Calculated properties

r2SCAN predicts that V_Fe^0 in FePd4 (No. 87) has a M_tot(with vacancy) − M_tot(pristine) of -2.81 Bohr magnetons. r2SCAN predicts that V_Ta^0 in LiTaO2 (No. 194) has a M_tot(with vacancy) − M_tot(pristine) of 1 Bohr magnetons. r2SCAN gives V_Mg^0 in Mg2Ag5Sn (No. 123) a M_tot(with vacancy) − M_tot(pristine) of 0.00 Bohr magnetons. r2SCAN gives V_O^0 in calcite-type AlBO3 (No. 167) a M_tot(with vacancy) − M_tot(pristine) of 0.00 Bohr magnetons. r2SCAN predicts that V_Cu^0 in L11 PtCu (No. 166) has a M_tot(with vacancy) − M_tot(pristine) of 0.00 Bohr magnetons. r2SCAN predicts that V_Ca^0 in Ca2Pt4GaGe3 (No. 115) has a M_tot(with vacancy) − M_tot(pristine) of 0.00 Bohr magnetons. r2SCAN+rVV10 gives V_Cl^0 in BiAuCl6 (No. 2) a M_tot(with vacancy) − M_tot(pristine) of 1 Bohr magnetons. r2SCAN gives V_S^0 in Cu2BeGeS4 (No. 121) a M_tot(with vacancy) − M_tot(pristine) of 0.00 Bohr magnetons. r2SCAN gives V_C^0 in HfNb2C2 (No. 166) a M_tot(with vacancy) − M_tot(pristine) of 0.00 Bohr magnetons. r2SCAN+U gives V_O^0 in MgAl2O4 spinel a M_tot(with vacancy) − M_tot(pristine) of 0.00 Bohr magnetons. r2SCAN predicts that V_Ba^0 in Ba2Sb2O5 (No. 62) has a M_tot(with vacancy) − M_tot(pristine) of 0.99 Bohr magnetons. r2SCAN predicts that a neutral N vacancy in Sc3MoN4 (P2/c) has a M_tot(with vacancy) − M_tot(pristine) of 1 Bohr magnetons. r2SCAN gives V_O^0 in Zn3Ta2O8 (No. 15) a M_tot(with vacancy) − M_tot(pristine) of 0.00 Bohr magnetons. r2SCAN+rVV10 gives V_Ba^0 in Ba4Pd3Cu (No. 25) a M_tot(with vacancy) − M_tot(pristine) of 0.00 Bohr magnetons. r2SCAN gives V_Cu^0 in Rb2Cu2ThS4 (No. 12) a M_tot(with vacancy) − M_tot(pristine) of 0.02 Bohr magnetons. r2SCAN predicts that V_O^0 in thortveitite-type Sc2Ge2O7 has a M_tot(with vacancy) − M_tot(pristine) of 0.00 Bohr magnetons. r2SCAN predicts that a neutral O vacancy in BaTb2PdO5 (P4/mbm) (remark: 4f moments left out) has a M_tot(with vacancy) − M_tot(pristine) of 0.00 Bohr magnetons. r2SCAN+rVV10 gives V_Te^0 in Ag3BiTe4 (No. 12) a M_tot(with vacancy) − M_tot(pristine) of 0.00 Bohr magnetons. r2SCAN gives V_O^0 in PbTi2O6 (No. 60) a M_tot(with vacancy) − M_tot(pristine) of 0.00 Bohr magnetons. r2SCAN+rVV10 gives V_Al^0 in GaAl2Sb3 (No. 9) a M_tot(with vacancy) − M_tot(pristine) of 0.00 Bohr magnetons. r2SCAN+rVV10 gives V_Si^0 in MgSiF6 (No. 148) a M_tot(with vacancy) − M_tot(pristine) of 2 Bohr magnetons. r2SCAN predicts that V_N^0 in Ba2W2N5 (No. 12) has a M_tot(with vacancy) − M_tot(pristine) of 0.00 Bohr magnetons. r2SCAN gives V_N^0 in Ta3Ga2N (No. 213) a M_tot(with vacancy) − M_tot(pristine) of 0.00 Bohr magnetons. r2SCAN predicts that a neutral N vacancy in cubic Hf3N4 (I-43d) has a M_tot(with vacancy) − M_tot(pristine) of 0.00 Bohr magnetons.